We ran DFT (r2SCAN) on the 13 O atoms (those within 4 Å of the defect) at an O vacancy holding one H (charge +1; as H on metal; the missing O was bonded to 3 In; nearest metals In at 1.9 Å, In at 2.1 Å, In at 2.1 Å, Zn at 3.2 Å and Zn at 3.4 Å) in a-InGaZnO₄ at a low density of 4.75 g/cm³ (remark: not checked against measurements; a learned potential made the glass; without the cell's charged background, about 0.2 eV higher per unit of positive charge) and found that its initial-state ⟨E_B(defect) − E_B(no defect)⟩ for the O 1s level of the same atoms is 0.18 eV.